Calculations on CoAu3AgCd3 [P4mm] (-0.8% uniaxial strain along [001]) with PBE yield a calculated band gap of 0.00 eV.

With PET-OMat-S (machine-learned potential), we obtain for the calcium titanium manganese oxide Ca2TiMnO6 [P4/mmm] a lowest optical phonon at the zone centre (negative if imaginary) of -181.4 cm⁻¹.

Calculations on the sodium indium fluoride Na3InF6 [Fm-3m] with GW (G₀W₀@PBEsol) yield a calculated smallest direct gap of 8.755 eV.

With PET-OMAD-S (machine-learned potential), we obtain for the gallium aluminum nitride Ga3AlN4 [P3m1] a lowest optical phonon at the zone centre (negative if imaginary) of 102.8 cm⁻¹.

Calculations on the La-Fe-Al compound La2FeAl8 [P4/mmm] with PBE yield a volume of 20.0 Å³ per atom.

Calculations on a freestanding sheet of zirconium platinum sulfide ZrPtS4 (uniaxial strain of +2% in the sheet plane, transverse to the shortest primitive vector, no Poisson relaxation) with GFN1-xTB (tight binding) yield a calculated band gap of 0.81 eV.

Calculations on LiPdGaCl6 [P-31c] with PBEsol yield a volume of 19.5 Å³ per atom.

With LDA, we obtain for the cadmium magnesium vanadium oxide CdMgV2O7 [C2] a calculated band gap of 2.60 eV.

Calculations on Ga2InN7Sc2Y2 [Imm2] with r2SCAN (remark: doubtful) yield a mean electron effective mass of 0.73 electron masses.

Calculations on Li3In [Fm-3m] with PET-MAD-S 1.6 (machine-learned potential) yield a bulk modulus of 24 GPa.

With PBE+U, we obtain for FeGe4Mg7O16 [P-1] a largest spin moment on one atom of 3.740 μB.

With vdW-DF-cx, we obtain for GeMgO2 [P4/nmm] a hole mass (harmonic mean over directions) of 1.233 m_e.